Simulation summary

Formula  Symmetry  System  Method  Remark  Result
rhombohedral ordered AlP₀.₂₅As₀.₅Sb₀.₂₅  R3m  +1% [0001] uniaxial strain  r2SCAN  -  strain energy per atom 0.995 meV atom⁻¹; longitudinal stress in uniaxial tension (+) or compression (−) 1.339 GPa
Mg2Zn3Se4Te  R3m  -3.6% uniaxial strain along [1-100], other dimensions held  r2SCAN+D3(BJ)  -  strain energy per atom 9.435 meV atom⁻¹; longitudinal stress in uniaxial tension (+) or compression (−) -3.428 GPa
CdZn5S4Se2  P3m1  +4.5% shear strain between [0001] and [11-20]  LDA  -  strain energy per atom 3.317 meV atom⁻¹; shearing stress 1.146 GPa
Sr2N2Cl  C2/c  -3% biaxial strain in the (001) plane  MACE-MPA-0 (machine-learned potential)  -  strain energy per atom 11.82 meV atom⁻¹; average of the two in-plane principal stresses (tension taken as positive) -3.306 GPa
rhombohedral ordered AlAs₀.₄Sb₀.₆  R3̄m  ε_biax = -3% in the (112̄0) plane  r2SCAN  doubtful  strain energy per atom 14.57 meV atom⁻¹
rhombohedral Al2 N1 P1  R3m  ε_biax = -1.2% in the (0001) plane  LDA  -  strain energy per atom 3.052 meV atom⁻¹; average of the two in-plane principal stresses (tension taken as positive) -2.780 GPa
trigonal ordered Cd₀.₅Hg₀.₂₅Zn₀.₂₅Te  P3m1  shear strain of +4.5% between the [0001] and [112̄0] directions  r2SCAN  -  strain energy per atom 2.705 meV atom⁻¹; shearing stress 0.572 GPa
Ba2HgO2Br2  C2/m  +2.4% uniaxial strain along [001]  PBEsol  -  strain energy per atom 1.847 meV atom⁻¹; longitudinal stress in uniaxial tension (+) or compression (−) 0.957 GPa